Computed values

| Compound | Space group | System | Method | E_vac − EF [eV] |
|---|---|---|---|---|
| Al₂MgSi₂ | P3̄m1, #164 | (202̄1) surface | r²SCAN | 3.78 |